Simulation summary

r²SCAN gives MgAs2 in I4122 (under 4 GPa pressure) a unit cell dimension a of 7.689 angstrom, a c lattice constant of 4.524 angstrom, a crystallographic density Dx of 4.325 g/cm^3, a ⟨dNN⟩ of 2.497 angstrom, a shortest As–neighbor distance in the first coordination shell of 2.450 angstrom and a longest As bond length in the first coordination shell of 2.593 angstrom. MACE-MPA-0 (machine-learned potential) predicts that LiBaAlSb2 in I-4m2 has a formation enthalpy of -0.67 eV atom⁻¹. WC gives Zn2CdGe3As6 in C2 a DOS within ~0.4 eV of EF of 0.138 states/eV per atom. PET-OMat-S (machine-learned potential) gives L12 Ni3Ge (uniaxially strained by +0.8% along [111]) a lowest zone-center optical phonon frequency (negative if imaginary) of 160.4 1/cm. DD-PBE0 gives SrAlInSnO6 in R3 a theoretical electronic band gap of 4.50 eV. PET-OMat-S (machine-learned potential) gives Nb2Mo3 in C2/m a lowest zone-center optical phonon frequency (negative if imaginary) of 142.9 1/cm. r²SCAN gives Ge in P43212 (+1.12% shear strain between [110] and [001]) a strain energy Es of 0.462 meV/atom and a shear stress τ of 0.631 GPa. GGA-PBEsol gives YSF in P-6m2 an ε∞ (isotropic average) of 5.952, a zero-frequency electronic refractive index (directional average) of 2.440 and an optical birefringence (extraordinary minus ordinary) of 0.015. HSE06 gives Co3RhSi8 in P422 a DOS within ~0.4 eV of EF of 0.244 states/eV per atom, a highest Γ-point phonon frequency of the simulation cell of 441.6 1/cm and a formation energy referenced to the I4/mcm phases of CoSi2 and RhSi2 of 19.38 meV/atom. r²SCAN predicts that Ni2PdS4 in Cmmm has a crystallographic density Dx of 5.348 g/cm^3, a ⟨dNN⟩ of 2.369 angstrom, a unit cell dimension a of 6.678 angstrom, a b lattice parameter of 9.558 angstrom, a c lattice constant of 3.425 angstrom and a mean distance between the S site and its first-shell neighbors of 2.382 angstrom. r²SCAN predicts that CaMg2Bi2 in P-3m1 (under 2 GPa pressure) has a theoretical electronic band gap of 1.06 eV. WC predicts that Mg3Ge2CN6 in C2/m (remark: doubtful: it includes the strain energy of another functional's geometry) has a formation enthalpy of -0.14 eV atom⁻¹.